DFT results

| compound | space group | method | volume [Å³ per atom] |
|---|---|---|---|
| SrMg6Zn2 | P4/mmm | DFT-r2SCAN | 23.4 |